Computed values

We ran PET-OMAD-S (machine-learned potential) on ZrNb3C2N2 (space group Pmmm, no. 47) and found that its bulk modulus is 261 GPa. We ran r²SCAN on CrB-type NiB and found that its bulk modulus is 276 GPa. When TiVW2 (space group F-43m) is calculated with PET-OMAD-S (machine-learned potential), the bulk modulus is 206 GPa. When InNi2Sn (space group P4/mmm, no. 123) is calculated with HSE06, the bulk modulus is 130 GPa.